Computed values

Task: estimate the DFT-r2SCAN result for PtScSn (P-62m).
Answer: Sc 3d PDOS per atom integrated over occupied states 1.8, occupied Sc 3d band centre relative to EF -2.50 eV, Pt 5d PDOS per atom integrated over occupied states 9.0, occupied Pt 5d band centre relative to EF -4.00 eV, Sn 5s PDOS per atom integrated over occupied states 1.4 and occupied Sn 5s band centre relative to EF -8.34 eV

Task: estimate the DFT-r2SCAN result for Ge6Ru7Sc4 (Im-3m).
Answer: Ge 4p PDOS per atom integrated over occupied states 2.9 and occupied Ge 4p band centre relative to EF -3.27 eV

Q: What does DFT-r2SCAN give for Ca4InMg3 (R-3m)?
A: The In 5s PDOS per atom integrated over occupied states is 1.7, the occupied In 5s band centre relative to EF is -5.19 eV, the In 5p PDOS per atom integrated over occupied states is 3.7 and the occupied In 5p band centre relative to EF is -1.28 eV.

Task: estimate the DFT-r2SCAN result for Ba3O9ReTm2 (P-3m1).
Answer: Ba 5p PDOS per atom integrated over occupied states 5.9, occupied Ba 5p band centre relative to EF -12.94 eV, Tm 5d PDOS per atom integrated over occupied states 1.3, occupied Tm 5d band centre relative to EF -4.02 eV, Re 5d PDOS per atom integrated over occupied states 4.0 and occupied Re 5d band centre relative to EF -6.32 eV

Task: estimate the DFT-r2SCAN result for Bi2NbPd9 (P4/mmm).
Answer: Bi 6p PDOS per atom integrated over occupied states 3.1 and occupied Bi 6p band centre relative to EF -4.22 eV

Q: What does DFT-r2SCAN give for Co3Ni2Rh (Fddd)?
A: The Co 3d PDOS per atom integrated over occupied states is 7.7, the occupied Co 3d band centre relative to EF is -2.93 eV, the Ni 3d PDOS per atom integrated over occupied states is 8.8, the occupied Ni 3d band centre relative to EF is -2.24 eV, the Rh 4d PDOS per atom integrated over occupied states is 8.4 and the occupied Rh 4d band centre relative to EF is -3.29 eV.

Task: estimate the DFT-r2SCAN result for CuRhTi2 (I4/mmm).
Answer: Ti 3d PDOS per atom integrated over occupied states 2.9, occupied Ti 3d band centre relative to EF -2.19 eV, Rh 4d PDOS per atom integrated over occupied states 8.3, occupied Rh 4d band centre relative to EF -3.62 eV, Cu 3d PDOS per atom integrated over occupied states 9.6 and occupied Cu 3d band centre relative to EF -3.53 eV

Q: What does DFT-r2SCAN give for La2AuGa (P21/m)?
A: The Ga 4s PDOS per atom integrated over occupied states is 1.3, the occupied Ga 4s band centre relative to EF is -5.79 eV, the Ga 4p PDOS per atom integrated over occupied states is 2.4 and the occupied Ga 4p band centre relative to EF is -1.24 eV.

Q: What does DFT-r2SCAN give for TaN (P-62m)?
A: The Ta 5d PDOS per atom integrated over occupied states is 3.3, the occupied Ta 5d band centre relative to EF is -4.68 eV, the N 2p PDOS per atom integrated over occupied states is 4.1 and the occupied N 2p band centre relative to EF is -6.37 eV.

Q: What does DFT-r2SCAN give for BrIn2LiS3 (R-3m)?
A: The In 5s PDOS per atom integrated over occupied states is 0.9, the mean energy of the filled indium 5s states measured from the valence band edge is -5.56 eV, the In 5p PDOS per atom integrated over occupied states is 1.5, the S 3p PDOS per atom integrated over occupied states is 4.8, the mean energy of the filled sulfur 3p states measured from the valence band edge is -1.73 eV and the Br 4p PDOS per atom integrated over occupied states is 5.4.

Q: What does r2SCAN+rVV10 give for ordered Cs0.5Rb0.5SrAs (P4mm)?
A: The As 4p PDOS per atom integrated over occupied states is 4.9 and the mean energy of the filled arsenic 4p states measured from the valence band edge is -0.66 eV.

Task: estimate the r2SCAN+rVV10 result for Mg2P2Se6 (C2/m).
Answer: P 3p PDOS per atom integrated over occupied states 3.0, Se 4p PDOS per atom integrated over occupied states 4.7 and mean energy of the filled selenium 4p states measured from the valence band edge -2.20 eV

Q: What does DFT-r2SCAN give for LaPtCu2 (R3m)?
A: The Cu 3d PDOS per atom integrated over occupied states is 9.7 and the occupied Cu 3d band centre relative to EF is -2.90 eV.

Q: What does DFT-r2SCAN give for AlGa2Pd (Cmcm)?
A: The Al 3p PDOS per atom integrated over occupied states is 1.7 and the occupied Al 3p band centre relative to EF is -4.38 eV.

Q: What does r2SCAN+rVV10 give for C12H12N2O5 (P-1)?
A: The N 2p PDOS per atom integrated over occupied states is 2.2 and the mean energy of the filled nitrogen 2p states measured from the valence band edge is -7.30 eV.

Task: estimate the r2SCAN+rVV10 result for AmH6O16S4 (P-1).
Answer: Am 6d PDOS per atom integrated over occupied states 0.7, mean energy of the filled americium 6d states measured from the valence band edge -8.57 eV, Am 5f PDOS per atom integrated over occupied states 7.0, mean energy of the filled americium 5f states measured from the valence band edge -0.21 eV, H 1s PDOS per atom integrated over occupied states 0.1 and mean energy of the filled hydrogen 1s states measured from the valence band edge -9.60 eV